With harmonic transition-state theory on optB88-vdW//rev-vdW-DF2, we obtain for the CHC(O)O* + O* → CC(O)O* + OH* step on the (321) surface of Mo (remark: the same calculation in rev-vdW-DF2 missed its lab check on barriers) a log10 k_fwd (s⁻¹ per site, unit coverages) at 200 °C of 1.4, a log10 k_fwd (s⁻¹ per site, unit coverages) at 300 °C of 3.5, a log10 k_fwd (s⁻¹ per site, unit coverages) at 400 °C of 4.9 and a base-10 logarithm of the per-site reverse rate constant in s⁻¹ at 300 °C and unit coverages of 5.0.
With harmonic transition-state theory on r2SCAN+rVV10//rev-vdW-DF2, we obtain for the Ru(CH2CHCH2)2* + O* → Ru(CH2CHCH2)* + CH2CHCH2O* step on the (0001) surface of Ru (remark: the same calculation in rev-vdW-DF2 missed its lab check on barriers; the path may rise further; a lower path, on which other bonds change too, may exist; the barrier may be far too high, as the path may not begin at the reactant's lowest pose; only an estimate, as no saddle converged) a log10 k_fwd (s⁻¹ per site, unit coverages) at 200 °C of -9.8, a log10 k_fwd (s⁻¹ per site, unit coverages) at 300 °C of -5.7, a log10 k_fwd (s⁻¹ per site, unit coverages) at 400 °C of -2.7 and a base-10 logarithm of the per-site reverse rate constant in s⁻¹ at 300 °C and unit coverages of 3.4.
With harmonic transition-state theory on optB88-vdW//rev-vdW-DF2, we obtain for the reaction BCl* + H* → HCl* + B* on Rh(111) (remark: the same calculation in rev-vdW-DF2 missed its lab check on barriers) a log10 k_fwd (s⁻¹ per site, unit coverages) at 200 °C of -8.3, a log10 k_fwd (s⁻¹ per site, unit coverages) at 300 °C of -4.5, a log10 k_fwd (s⁻¹ per site, unit coverages) at 400 °C of -1.8 and a base-10 logarithm of the per-site reverse rate constant in s⁻¹ at 300 °C and unit coverages of 9.5.